1. underdense amorphous InGaZnO₄ of density 4.75 g/cm³, O atom (bonded to 3 In; 3.32 Å from the defect) at an O vacancy (charge 0; the missing O was bonded to 2 In and 1 Ga; nearest metals Ga at 1.9 Å, In at 1.9 Å, In at 2.4 Å, Zn at 3.3 Å and Zn at 3.4 Å): LAK on r2SCAN geometries (remark: such values missed their lab check; a learned potential made the glass; the structure isn't a minimum in HSE06) quadrupole coupling C_Q of ¹⁷O 4.99 MHz